Computed values

According to rev-vdW-DF2, TiCl/γ-TiAl(110) (Al-terminated) has a shortest adsorbate-surface Ti-Ti bond length of 2.62 angstrom, a smallest bond length between Ti of the adsorbate and Al of the surface of 2.78 angstrom and a r(Ti–Cl) within the adsorbate of 2.23 angstrom.

According to rev-vdW-DF2, Ti(CH3)Cp adsorbed on Al-terminated Al3Ti(110) has a shortest adsorbate-surface Ti-Ti bond length of 2.77 angstrom, a smallest bond length between Ti of the adsorbate and Al of the surface of 2.78 angstrom, a smallest bond length between C of the adsorbate and Al of the surface of 2.14 angstrom, a r_max(Ti–C), adsorbate-internal bonds of 2.43 angstrom and a longest carbon-carbon bond length in the adsorbate of 1.43 angstrom.